Formula & System & Theory & Length of the newly formed P-Si bond in the product [Å] & Length of the newly formed H-Si bond in the product [Å] \\
\hline
adsorbate-free Si(001)-(2×1) & reaction PH3(g) → PH2* + H* (dissociative adsorption) at the two atoms of one dimer (bare Si and bare Si), in-plane supercell area 2.36 nm² & r2SCAN+rVV10 & 2.27 & 1.49 \\